Simulation summary

compound; symmetry; case; theory; calculated height of the onset of absorption above the band gap [eV]; refractive index at 589 nm; birefringence at 589 nm
Li2V7Si4S16; P1; gap: HSE06, wavelength: 589, thickness: 500; an independent-particle absorption spectrum (r2SCAN+rVV10, shifted to HSE06's gap); 0.33; 2.58; 0.095
Na2Li2Sr2CaSi2N6; Cm; gap: HSE06, wavelength: 589, thickness: 500; an independent-particle absorption spectrum (r2SCAN, shifted to HSE06's gap); 0.31; 2.17; 0.109